First-principles data

Calculations on Co at the coincidence interface of Cu(111) with two sheets of graphene (one solute atom per 0.66 nm², matched at 12:13 surface cells, rotated by 16.1°, graphene strained by -1.5% and -1.5%) with r2SCAN+rVV10 (remark: not checked against measurements; an idealized interface, with no sites tried inside the graphene) yield a ΔE_seg for the most stable segregation site, bulk Cu substitutional reference (negative = attractive) of 0.01 eV.
With r²SCAN, we obtain for solute S at the Σ9 (111)/(-1-15) asymmetric grain boundary ([1-10] tilt axis) in fcc copper (substituting on the most open Cu site, one solute atom per 1.00 nm²) (remark: this method missed its lab check) a solute binding energy relative to a substitutional site in bulk Cu, negative if bound of -0.32 eV.
With RPBE, we obtain for interfacial Ru in the Cu(111)/SiO2(0001) coincidence interface (crystalline SiO2, α-quartz structure, O-terminated) (one solute atom per 0.66 nm², matched at 4:1 surface cells, rotated by 0°, SiO2 strained by 2.8% and 2.8%) (remark: not checked against measurements; an idealized interface, with no sites tried inside the SiO2) a ΔE_seg for the most stable segregation site, bulk Cu substitutional reference (negative = attractive) of -0.08 eV.
Calculations on interfacial S in the Cu(111)/N-TaN(0001) coincidence interface (N-terminated TaN, WC structure type) (substituting for Cu 1.4 Å from the interface plane, one solute atom per 0.66 nm², matched at 4:3 surface cells, rotated by 30°, TaN strained by -0.6% and -0.6%) with r²SCAN (remark: not checked against measurements; an idealized interface, with no sites tried inside the TaN) yield a solute binding energy relative to a substitutional site in bulk Cu, negative if bound of 0.17 eV.
Calculations on Al at the Cu(111)/N-terminated wurtzite AlN(000-1) coincidence interface (one solute atom per 0.72 nm², matched at 13:9 surface cells, rotated by 13.9°, AlN strained by -2.2% and -2.2%) with RPBE (remark: not checked against measurements; an idealized interface, with no sites tried inside the AlN) yield a ΔE_seg for the most stable segregation site, bulk Cu substitutional reference (negative = attractive) of -0.68 eV.
With RPBE, we obtain for Ta at the Cu(111)/TiN(111) coincidence interface with Ti-terminated TiN (one solute atom per 0.66 nm², matched at 4:3 surface cells, rotated by 30°, TiN strained by -2.4% and -2.4%) (remark: not checked against measurements; an idealized interface, with no sites tried inside the TiN) a ΔE_seg for the most stable segregation site, bulk Cu substitutional reference (negative = attractive) of -0.51 eV.
Calculations on Cl at the coincidence interface of Cu(111) with C-terminated 3C-SiC(-1-1-1) (one solute atom per 0.72 nm², matched at 13:9 surface cells, rotated by 13.9°, SiC strained by -1.4% and -1.4%) with r²SCAN (remark: not checked against measurements; an idealized interface, with no sites tried inside the SiC) yield a ΔE_seg for the most stable segregation site, bulk Cu substitutional reference (negative = attractive) of -0.77 eV.
With RPBE, we obtain for Ru at the Cu/α-Al2O3 coincidence phase boundary, (111) plane of Cu against the Al-terminated (0001) plane of α-Al2O3 (one solute atom per 0.72 nm², matched at 13:4 surface cells, rotated by 13.9°, Al2O3 strained by -4.2% and -4.2%) (remark: not checked against measurements; an idealized interface, with no sites tried inside the Al2O3; the cell's two interfaces act on each other across the thin layer) a ΔE_seg for the most stable segregation site, bulk Cu substitutional reference (negative = attractive) of -0.15 eV.
With r2SCAN+rVV10, we obtain for atomic tin at the coherent boundary between (111)-oriented Cu and two-layer h-BN (substituting on the most open Cu site, one solute atom per 0.66 nm², matched at 1:1 surface cells, rotated by 0°, BN strained by 0.7% and 0.7%) (remark: not checked against measurements; an idealized interface, with no sites tried inside the BN) a solute binding energy relative to a substitutional site in bulk Cu, negative if bound of -1.11 eV.
Calculations on titanium at the coincidence-lattice interface between the (111) face of Cu and the (0001) face of Ru (substituting on the most open Cu site, one solute atom per 0.72 nm², matched at 13:12 surface cells, rotated by 16.1°, Ru strained by -2.7% and -2.7%) with r²SCAN (remark: not checked against measurements; an idealized interface, with no sites tried inside the Ru) yield a solute binding energy relative to a substitutional site in bulk Cu, negative if bound of -1.04 eV.
With r²SCAN, we obtain for palladium at the coincidence interface joining the (111) face of copper to the tantalum-terminated (0001) face of trigonal Ta2N (substituting for Cu 1.0 Å from the interface plane, one solute atom per 0.72 nm², matched at 13:9 surface cells, rotated by 13.9°, Ta2N strained by -1.2% and -1.2%) (remark: not checked against measurements; an idealized interface, with no sites tried inside the Ta2N) a solute binding energy relative to a substitutional site in bulk Cu, negative if bound of -0.07 eV.